a free-standing (111) film of 5 cation layers cut from monoclinic (P21/c) HfO2, with 3 H2O taken up on each face per 49 Å² cell; r2SCAN+rVV10 (remark: not checked against measurements; sensitive to the arrangement of H; the k-mesh can miss a band edge); electron affinity from the bulk CBM, averaged over both surfaces: 2.12 eV
freestanding (010)-oriented Hf0.5Zr0.5O2 thin film 7 cation layers thick, cut from the ferroelectric orthorhombic Pca2_1 phase, polar axis c, Hf and Zr in alternate planes, bare; r2SCAN+rVV10 (remark: not checked against measurements; the k-mesh can miss a band edge); E_vac − E_CBM(bulk) at the surface with the higher vacuum level: 3.21 eV; electron affinity χ of the lower-E_vac face, referenced to the bulk conduction band minimum: 3.13 eV
a free-standing (110) film of 6 cation layers cut from tetragonal (P42/nmc) ZrO2, indexed on a 3.6 × 3.6 × 5.2 Å cell, with 2 × (O replaced by 2 F) on each face per 26 Å² cell; r2SCAN+rVV10 (remark: not checked against measurements; it may have no barrier to the lower form; only metastable; the k-mesh can miss a band edge); E_vac − E_CBM(bulk) at the surface with the higher vacuum level: 3.73 eV; electron affinity χ of the lower-E_vac face, referenced to the bulk conduction band minimum: 3.61 eV